a-HfO$_{2}$ slab with 6.7 surface OH per nm², reaction [C3H7O]* + HfCl4 → Cl* + [C3H7O]HfCl3 at a full inhibitor layer of isopropanol (bound by iPrOH + OH* → C3H7O* + H2O; 5.0 per nm²), 1.19 nm² supercell, gas pressure 10 Pa / transition-state theory on rev-vdW-DF2//r²SCAN+rVV10 (remark: not checked against measurements; from a constrained structure, not a true saddle; one patch of a glass that a learned potential made; other bonds change too; the top may be a constrained point on the way into the layer; with estimated vibrations) / Arrhenius activation energy referenced to the adsorbed state at 250 °C 1.07 eV / log10(k/s⁻¹) from the adsorbed state at 250 °C 1.2 / log10 of the rate constant of the reverse reaction in s⁻¹ at 250 °C 0.7 / log10 of the reaction probability at 250 °C -12.4
Cu (100), bare, reaction Hf(NEtMe)4 → C12H31HfN4* + H* (by C-H scission; Hf(NEtMe)4 = tetrakis(ethylmethylamido)hafnium), 1.01 nm² supercell, gas pressure 10 Pa / transition-state theory on rev-vdW-DF2//r²SCAN+rVV10 (remark: this method missed its lab check on sticking probabilities; crowded by its periodic images) / Arrhenius activation energy referenced to the adsorbed state at 250 °C 0.84 eV / log10(k/s⁻¹) from the adsorbed state at 250 °C 5.5 / log10 of the rate constant of the reverse reaction in s⁻¹ at 250 °C 6.7 / log10 of the reaction probability at 250 °C -2.8
amorphous SiO2 with 4.1 OH per nm², reaction O-H* + Ru(EtCp)2 → O-Ru(EtCp)* + EtCpH (Ru(EtCp)2 = bis(ethylcyclopentadienyl)ruthenium) at a full inhibitor layer of (dimethylamino)dimethyl(octyl)silane (bound by SiMe2(nOct)(NMe2) + H* → SiC10H23* + C2H7N; 2.8 per nm²), less one molecule per cell,, 1.45 nm² cell, gas at 10 Pa / transition-state theory on rev-vdW-DF2//r²SCAN+rVV10 (remark: not checked against measurements; an unconfirmed saddle; one patch of a glass that a learned potential made; the reference layer relaxed to a lower form; the slab has a lower form; with estimated vibrations) / Arrhenius activation energy referenced to the adsorbed state at 250 °C 2.12 eV / log10(k/s⁻¹) from the adsorbed state at 250 °C -9.4 / log10 of the rate constant of the reverse reaction in s⁻¹ at 250 °C 10.0 / log10 of the reaction probability at 250 °C -20.8
pristine (100) surface of TiN, reaction C12H28NSi* + H2 → SiMe2(nOct)(NMe2) + H* at a full inhibitor layer of (dimethylamino)dimethyl(octyl)silane (bound by SiMe2(nOct)(NMe2) → SiC12H28N* + ½ H2; 1.1 per nm²), 1.78 nm² supercell, gas pressure 10 Pa / transition-state theory on optB88-vdW//r²SCAN+rVV10 (remark: r2SCAN+rVV10 missed its lab check on layers' densities and losses; crowded by its periodic images; the reference surface relaxed to a lower form) / Arrhenius activation energy referenced to the adsorbed state at 250 °C 0.65 eV / log10(k/s⁻¹) from the adsorbed state at 250 °C 5.5 / log10 of the rate constant of the reverse reaction in s⁻¹ at 250 °C 2.7 / log10 of the reaction probability at 250 °C -13.9
Ru(0001)-(2×2)-O (0.25 ML, hcp sites), reaction [C4H9S]* + MoO2Cl2 → Cl* + [C4H9S]MoO2Cl at a full inhibitor layer of butanethiol (bound by BuSH → C4H9S* + ½ H2; 5.7 per nm²), less one molecule per cell,, 1.76 nm² supercell, gas pressure 10 Pa / transition-state theory on optB88-vdW//r²SCAN+rVV10 (remark: not checked against measurements; from a constrained structure, not a true saddle; the reference layer relaxed to a lower form; the top may be a constrained point on the way into the layer; with estimated vibrations) / Arrhenius activation energy referenced to the adsorbed state at 400 °C 0.69 eV / log10(k/s⁻¹) from the adsorbed state at 400 °C 7.7 / log10 of the rate constant of the reverse reaction in s⁻¹ at 400 °C 11.3 / log10 of the reaction probability at 400 °C -8.8
W (110), bare, reaction [C4H9S]* + Ta(NMe2)5 → NMe2* + [C4H9S]Ta(NMe2)4 (Ta(NMe2)5 = pentakis(dimethylamido)tantalum) at a full inhibitor layer of butanethiol (bound by BuSH → C4H9S* + ½ H2; 6.1 per nm²), 1.48 nm² supercell, gas pressure 10 Pa / transition-state theory on optB88-vdW//r²SCAN+rVV10 (remark: not checked against measurements; a surface atom is drawn up, over an unknown barrier; an inhibitor lifts off the surface, over an unknown barrier; from a constrained structure, not a true saddle; with estimated vibrations) / Arrhenius activation energy referenced to the adsorbed state at 250 °C 10.01 eV / log10(k/s⁻¹) from the adsorbed state at 250 °C -86.9 / log10 of the reaction probability at 250 °C -100.4
uncovered WC(0001) terminated by W, reaction Hf(NMe2)4 → C8H23HfN4* + H* (by C-H scission; Hf(NMe2)4 = tetrakis(dimethylamido)hafnium) at a full inhibitor layer of aniline (bound by aniline → C6H6N* + ½ H2; 3.4 per nm²), less one molecule per cell,, 0.88 nm² supercell, gas pressure 10 Pa / transition-state theory on r²SCAN+rVV10 (remark: not checked against measurements; crowded by its periodic images; the layer has a lower form; with estimated vibrations) / Arrhenius activation energy referenced to the adsorbed state at 250 °C 0.25 eV / log10 of the prefactor of the reaction from the adsorbed state in s⁻¹ at 250 °C 8.3 / log10(k/s⁻¹) from the adsorbed state at 250 °C 5.9
AlN(0001), with NH2 on three in four of the top Al atoms and NH3 on the rest, carrying the product of Mo(MeCp)(CO)2(NO) → Mo(MeCp)(CO)(NO)* + CO, reaction Mo(MeCp)(CO)(NO)* + H2 → Mo(MeCp)(CO)(NO)(H2) (which leaves the surface), 1.00 nm² supercell, gas pressure 10 Pa / transition-state theory on ωB97M-V//r²SCAN+rVV10 (remark: not checked against measurements; the polar slab has an unscreened field) / Arrhenius activation energy referenced to the adsorbed state at 250 °C 0.89 eV / log10(k/s⁻¹) from the adsorbed state at 250 °C 2.6 / log10 of the rate constant of the reverse reaction in s⁻¹ at 250 °C 5.4 / E$_{a}$,des of the gaseous product at 250 °C (Arrhenius) 0.56 eV / decadic logarithm of the rate constant for release of the gaseous product from the surface in s⁻¹ at 250 °C 11.8 / log10 of the reaction probability at 250 °C -9.6